DFT results

Nb₂C in P-3m1, no. 164, neutral C monovacancy (V_C)
functional: r²SCAN with the RPA's correction
carbon vacancy energy E_vac with the random-phase approximation (RPA) correction: 3.22 eV